substitutional Pt on the Ti site at the TiGe2(010)/Ge(001) interface, 1.24×10¹⁴ per cm²
functional: HSE06
remark: another sort of site lies lower; an idealized interface; the same calculation in r2SCAN failed its lab check
ΔΦ_Bn (doped − undoped): 0.03 eV